Compound & Space group & Theory & Remark & Result \\
\hline
CsCd2MnI8 & P-1 & r2SCAN+U+rVV10 & - & theoretical energy gap 0.17 eV \\
TlSbTe$_2$ & R$\bar{3}$m & r2SCAN+rVV10 & - & Te 5s electron count per atom (filled states) 1.8; tellurium 5s band centre (filled states only, valence band top at zero) -11.32 eV; Te 5p electron count per atom (filled states) 4.3; tellurium 5p band centre (filled states only, valence band top at zero) -2.75 eV \\
BaRhO$_2$ & Cmcm & r2SCAN & - & stiffness matrix element C$_{11}$ 143 GPa; stiffness matrix element C$_{12}$ 57.9 GPa; stiffness matrix element C$_{13}$ 22.8 GPa; stiffness matrix element C$_{22}$ 153 GPa; stiffness matrix element C$_{23}$ 45.2 GPa; stiffness matrix element C$_{33}$ 184 GPa \\
Ca$_6$Au$_2$P & P2$_1$/c & r2SCAN & - & intraband plasma frequency 2.14 eV; rms electron group velocity at E$_F$ 3.60 ×10⁵ m/s; figure of merit ρ$_{0λ}$ 41.1 ×10⁻¹⁶ Ω m²; ω$_p$,min 1.86 eV; maximum plasma frequency 2.27 eV; electrical resistivity times electron mean free path (ρ·λ) for transport along the best axis 36.8 ×10⁻¹⁶ Ω m² \\
Ra$_2$MgCl$_6$ & P2$_1$/c & r2SCAN+rVV10 & - & distance to the convex hull 3 meV atom⁻¹; atomisation energy per atom 4.17 eV per atom; calculated density 4.75 g/cc; formation energy E$_f$ calculated with spin–orbit coupling (SOC) -2.717 eV per atom \\
Sc$_{10}$RuPd$_3$ & P6$_3$/mmc & r2SCAN & - & density of states at the Fermi level 1.13 per eV per atom \\
Sc2Ga8Al & P4/mmm & r2SCAN & - & density of states at the Fermi level 0.29 per eV per atom \\
Nd$_3$VO$_4$Se$_3$ & Pm & HSE06 & 4f levels left out & theoretical minimum direct band gap 2.25 eV \\